PBEsol+D3(BJ) predicts that PbMg2S3 (P-3m1, #164) has an effective mass of electrons of 0.37 m0.
PBEsol gives Al2MoO6 (P42/mnm) an effective mass of electrons of 0.93 m0.
r2SCAN+D3(BJ) gives strontium orthosilicate (Sr2SiO4) (P2_1/m, #11) an effective mass of electrons of 0.47 m0.
LDA gives Mo5Se9Te (Cm, #8) (remark: doubtful) an effective mass of electrons of 0.67 m0.
r²SCAN gives GaInTi6Se (F-43m, #216) (remark: doubtful: the gap is so narrow that the bands may be inverted) an effective mass of electrons of 1.13 m0.
vdW-DF gives ZrTl4Se4 (C2/m, #12) (remark: doubtful) an effective mass of electrons of 0.60 m0.
mBEEF gives BaHAt (P4/nmm, #129) an effective mass of electrons of 0.53 m0.
HSEsol gives a sheet of H3OBr (R3m, #160) (2 ML) an effective mass of electrons of 0.49 m0.